First-principles data

crystal & symmetry & case & functional & remark & result \\
\hline
monoclinic Ni2PtF8 & C2/m & - & HLE16 & not the ground state & largest spin moment on one atom 1.639 μB \\
Ti4Nb3 & I4/mmm & (110) surface, 4.6 Å film & r²SCAN & - & surface energy 2.0 J/m² \\
Pt2PdGe4 & R-3m & - & GAM & doubtful: it includes the strain energy of another functional's geometry & energy of formation -0.2 eV per atom \\
cubic Y4RhAl & F-43m & Ge dopant on an Al site (Ge(Al)), on 1 of 4 sublattice sites & PBEsol & - & substitution energy -0.5 eV \\